Zr3InN [Cmcm]; DFT (LDA); shear modulus of elasticity: 79 GPa; elastic modulus: 200 GPa
CdZn2Se3 [Cc, no. 9], substitutional P on the Se site; r2SCAN+rVV10, against HSE06's band edges; acceptor ionization energy: 0.56 eV; deepest defect transition level, from the nearer of the VBM and CBM: 0.56 eV; photon energy ħω_max at the maximum of the defect emission band: 1.28 eV; defect capture barrier Eb (classical): 1.72 eV
Cu2In2TeS3 [C2, no. 5]; DFT (r2SCAN); calculated energy band gap: 0.34 eV
In2SeS5 [P1]; G0W0@r2SCAN (with r2SCAN's spin-orbit coupling added); calculated minimum direct band gap (G0W0+SOC): 2.77 eV; calculated G0W0+SOC direct–fundamental gap difference: 0.00 eV
K8Ag8YBi7Cl40 [P-1, no. 2]; HSEsol; E_form: -1.30 eV/atom
Ca4Al6O12Te [I-43m, no. 217], (2 1 1) face; DFT (r2SCAN); γ_surf: 1.36 J m-2
La3SbO7 [Cmcm, no. 63]; r2SCANh; calculated smallest direct band-gap energy Eg,dir: 4.91 eV; calculated band gap including spin-orbit coupling: 4.57 eV; density ρ: 6.57 g/cm³; ΔE vs. competing phases: -77 meV/atom
Ta4AlC3 [P63/mmc, no. 194], (10-12) face; DFT (r2SCAN); γ_surf: 2.44 J m-2
Cu2CdGeSe2S2 [C2, no. 5]; hybrid DFT (HSE06); calculated smallest direct band-gap energy Eg,dir: 1.27 eV; calculated band gap including spin-orbit coupling: 1.23 eV; density ρ: 5.11 g/cm³; ΔE vs. competing phases: 4 meV/atom
Sc2Ni2In [Cmmm]; DFT (r2SCAN); density ρ: 6.16 g/cm³; ΔE vs. competing phases: 6 meV/atom; cohesive energy of the solid: 4.49 eV/atom; Fermi-level density of states: 0.58 per eV per atom
Nb2Co3Ga [P63/mmc, no. 194]; DFT (r2SCAN); root mean square Fermi velocity: 2.45 10⁵ m/s; ωp,a: 2.35 eV; Drude plasma frequency for E ∥ b: 2.35 eV; ωp (E ∥ c): 3.60 eV
WMoSi4 [P4/mmm, no. 123], (1 1 0) face; RPBE; RPBE-calculated hydrogen adsorption energy ΔE_H*: -0.30 eV; RPBE-calculated nitrogen adsorption energy ΔE_N*: -0.98 eV; ΔE_H* − ΔE_N* (RPBE): 0.681 eV
BaRu2Ge2 [I4/mmm, no. 139]; DFT (r2SCAN); E_form: -0.51 eV/atom
scandium carbodiimide [R-3c, no. 167]; DFT (r2SCAN); clamped-ion permittivity ε∞ computed with the r2SCAN functional: 4.32
Fe5Co6Al [Immm]; DFT (r2SCAN); volume per atom: 11.4 Å³ per atom
NaCl-type scandium monobismuthide; DFT (r2SCAN); volume per atom: 27.1 Å³ per atom